| formula | system | method | remark | result |
|---|---|---|---|---|
| W(110) (clean surface) | tetrakis(dimethylamido)hafnium adsorbed on a full inhibitor layer of methoxytrimethylsilane (bound by SiMe3(OMe) → SiC4H11O* + ½ H2; 2.7 per nm²), less one molecule per cell,, 1.48 nm² cell, gas at 10 Pa | transition-state theory on r2SCAN+rVV10 | not checked against measurements; with estimated vibrations | log₁₀ of the equilibrium fractional surface coverage of the undissociated molecule at 250 °C, reactions excluded -5.4 |
| amorphous SiO2 with a methylated surface, used as a model of SiOCH, having 2.8 Si-CH3 and 1.4 OH per square nanometer | tetrakis(dimethylamido)hafnium adsorbed on a full inhibitor layer of butylphosphonic acid (bound by BuPO3H2 + OH* → PC4H10O3* + H2O; 0.7 per nm²), 1.45 nm² cell, gas at 10 Pa | transition-state theory on rev-vdW-DF2//r2SCAN+rVV10 | not checked against measurements; one patch of a glass that a learned potential made; the slab may have a lower form; with estimated vibrations | log₁₀ of the equilibrium fractional surface coverage of the undissociated molecule at 250 °C, reactions excluded -9.5 |
| bare Ru(0001) | trimethylaluminium adsorbed on a full inhibitor layer of acetic acid (bound by AcOH → C2H3O2* + ½ H2; 7.6 per nm²), less one molecule per cell,, 1.57 nm² cell, gas at 10 Pa | transition-state theory on optB88-vdW//r2SCAN+rVV10 | not checked against measurements; the inhibitors move aside, over an unknown barrier; with estimated vibrations | log₁₀ of the equilibrium fractional surface coverage of the undissociated molecule at 250 °C, reactions excluded -6.6 |
| bare Cu(111) | benzenethiol adsorbed, 0.88 nm² cell, gas at 10 Pa | transition-state theory on optB88-vdW//r2SCAN+rVV10 | not checked against measurements | log₁₀ of the equilibrium fractional surface coverage of the undissociated molecule at 250 °C, reactions excluded -4.4 |
| amorphous Al2O3 with 7.2 OH per nm² | dicarbonyl(methylcyclopentadienyl)(nitrosyl)molybdenum adsorbed on a full inhibitor layer of (dimethylamino)trimethylsilane (bound by SiMe3(NMe2) + H* → SiC3H9* + C2H7N; 2.7 per nm²), less one molecule per cell,, 1.11 nm² cell, gas at 10 Pa | transition-state theory on ωB97M-V//r2SCAN+rVV10 | not checked against measurements; one patch of a glass that a learned potential made; the slab has a lower form; with estimated vibrations | log₁₀ of the equilibrium fractional surface coverage of the undissociated molecule at 250 °C, reactions excluded -5.6 |
| bare noncrystalline HfO2 | MoO2Cl2 adsorbed, 1.19 nm² cell, gas at 10 Pa | transition-state theory on ωB97M-V//r2SCAN+rVV10 | not checked against measurements; one patch of a glass that a learned potential made | log₁₀ of the equilibrium fractional surface coverage of the undissociated molecule at 250 °C, reactions excluded 0.0 |
| bare Co(0001) | MoO2Cl2 adsorbed on a full inhibitor layer of ethanol (bound by EtOH → C2H5O* + ½ H2; 5.4 per nm²), less one molecule per cell,, 1.47 nm² cell, gas at 10 Pa | transition-state theory on optB88-vdW//r2SCAN+rVV10 | not checked against measurements; the reference layer relaxed to a lower form; with estimated vibrations | log₁₀ of the equilibrium fractional surface coverage of the undissociated molecule at 400 °C, reactions excluded 0.0 |
| clean (100) surface of TiN | tetrakis(dimethylamido)zirconium adsorbed on a full inhibitor layer of acetic acid (bound by AcOH → C2H3O2* + ½ H2; 5.6 per nm²), less one molecule per cell,, 1.78 nm² cell, gas at 10 Pa | transition-state theory on r2SCAN+rVV10 | not checked against measurements; its electronic state is in doubt; with estimated vibrations | log₁₀ of the equilibrium fractional surface coverage of the undissociated molecule at 250 °C, reactions excluded -4.1 |
| Cu2O(100) model of the Cu native oxide, with 5.6 bridging OH sites per nm² | (dimethylamino)trimethylsilane adsorbed, 1.43 nm² cell, gas at 10 Pa | transition-state theory on rev-vdW-DF2//r2SCAN+rVV10 | not checked against measurements | log₁₀ of the equilibrium fractional surface coverage of the undissociated molecule at 250 °C, reactions excluded -6.2 |
| Mo(110) (clean surface) | tetrakis(dimethylamido)molybdenum adsorbed on a full inhibitor layer of bis(dimethylamino)dimethylsilane (bound by SiMe2(NMe2)2 → SiC6H17N2* + ½ H2; 2.0 per nm²), 1.54 nm² cell, gas at 10 Pa | transition-state theory on r2SCAN+rVV10 | not checked against measurements; with estimated vibrations | log₁₀ of the equilibrium fractional surface coverage of the undissociated molecule at 250 °C, reactions excluded -10.3 |
| hydroxylated m-ZrO2(-111) slab carrying 4.5 bridging OH per nm² | MoO2Cl2 adsorbed on a full inhibitor layer of (dimethylamino)trimethylsilane (bound by SiMe3(NMe2) + H* → SiC3H9* + C2H7N; 3.0 per nm²), 1.33 nm² cell, gas at 10 Pa | transition-state theory on ωB97M-V//r2SCAN+rVV10 | not checked against measurements; with estimated vibrations | log₁₀ of the equilibrium fractional surface coverage of the undissociated molecule at 400 °C, reactions excluded -11.1 |
| OH-terminated amorphous Ta2O5 (4.7 OH nm⁻²) | tetrakis(dimethylamido)hafnium adsorbed on a full inhibitor layer of acetic acid (bound by AcOH + OH* → C2H3O2* + H2O; 3.9 per nm²), less one molecule per cell,, 1.27 nm² cell, gas at 10 Pa | transition-state theory on r2SCAN+rVV10 | not checked against measurements; one patch of a glass that a learned potential made; the slab has a lower form; with estimated vibrations | log₁₀ of the equilibrium fractional surface coverage of the undissociated molecule at 250 °C, reactions excluded -7.6 |
| non-crystalline Si3N4 with 4.3 surface NH2 and 4.3 surface NH per square nanometer | (benzene)(1,3-cyclohexadiene)ruthenium adsorbed on a full inhibitor layer of acetic acid (bound by AcOH + NH2* → C2H3O2* + NH3; 4.3 per nm²), 1.16 nm² cell, gas at 10 Pa | transition-state theory on r2SCAN+rVV10 | not checked against measurements; one patch of a glass that a learned potential made; the slab has a lower form; with estimated vibrations | log₁₀ of the equilibrium fractional surface coverage of the undissociated molecule at 250 °C, reactions excluded -7.1 |
| AlN(0001) with 3/4 ML NH2 and 1/4 ML NH3 on the top-layer Al atoms | (1,3-cyclohexadiene)(p-cymene)ruthenium adsorbed, 1.00 nm² cell, gas at 10 Pa | transition-state theory on rev-vdW-DF2//r2SCAN+rVV10 | not checked against measurements; crowded by its periodic images; the polar slab has an unscreened field | log₁₀ of the equilibrium fractional surface coverage of the undissociated molecule at 250 °C, reactions excluded -7.2 |
| OH-terminated amorphous TiO2 (4.1 OH nm⁻²) | MoCl5 adsorbed on a full inhibitor layer of acetic acid (bound by AcOH + OH* → C2H3O2* + H2O; 4.1 per nm²), 1.46 nm² cell, gas at 10 Pa | transition-state theory on r2SCAN+rVV10 | not checked against measurements; one patch of a glass that a learned potential made; with estimated vibrations | log₁₀ of the equilibrium fractional surface coverage of the undissociated molecule at 400 °C, reactions excluded -6.7 |